Computed values

Within r2SCAN+rVV10 shifted to the HSE06 gap, C8H13NO2 (P21) is found to have a refractive index at long wavelengths of 1.59, an electronic permittivity of 2.53, a refractive index at 589 nm of 1.60, a birefringence at long wavelengths of 0.135, a birefringence at 589 nm of 0.143 and a Abbe number of 60.